{"formula": "reaction Ta(CH3)Cl4* + H* → TaCl4* + CH4* on Al-terminated Al3Ta(110)", "xc": "harmonic transition-state theory on optB88-vdW//rev-vdW-DF2", "remark": "the same calculation in rev-vdW-DF2 missed its lab check on barriers; the program warned about an electronic state", "log10(k_rev/s⁻¹) at 300 °C, per site at unit coverages": -5.4}
{"formula": "amorphous TiO2 with 4.1 OH per nm², carrying the product of O-H* + Ru(tmm)(CO)3 → O-Ru(CO)3(tmm·H)*", "case": "reaction Ru(CO)3(tmm·H)* + H2 → Ru(CO)2(tmm·H)(H2)* + CO, 1.46 nm² cell", "xc": "HSE06-D3(BJ)//r2SCAN+rVV10", "remark": "not checked against measurements; one patch of a glass that a learned potential made", "ΔE, separated reactants → adsorbed products [eV]": 0.75, "net reaction energy with reactants and products at infinite separation [eV]": 0.97, "byproduct desorption energy, E_des [eV]": 0.22}
{"formula": "one N atom replacing one O atom in amorphous In-Zn oxide (In:Zn atomic ratio 1:1)", "case": "fourfold oxygen site, In–O bonds of 2.08, 2.09, 2.26 and 2.33 Å before substitution, εF at the CBM, ½N2 and ½O2 as references", "xc": "DD-PBE0", "remark": "a learned potential made the glass; not checked against measurements, and a related check on crystals missed; one site in one model; includes a lasting rearrangement of the glass", "ΔEf (charge -1) [eV]": 4.24}
{"formula": "pristine Pt(111)", "case": "reaction [C2H5O]* + Ru(tmm)(CO)3 → [C2H5O]Ru(tmm)(CO)2* + CO (Ru(tmm)(CO)3 = tricarbonyl(trimethylenemethane)ruthenium) at a full inhibitor layer of ethanol (bound by EtOH → C2H5O* + ½ H2; 4.2 per nm²), supercell area 1.67 nm², p_gas = 10 Pa", "xc": "transition-state theory on r2SCAN+rVV10", "remark": "not checked against measurements; the reference layer relaxed to a lower form; with estimated vibrations", "Ea,des of the gaseous product at 250 °C (Arrhenius) [eV]": 0.25, "log10 of the frequency factor for desorption of the gaseous product in s⁻¹ at 250 °C": 15.3, "log10(k_des/s⁻¹) of the gaseous product at 250 °C": 12.9}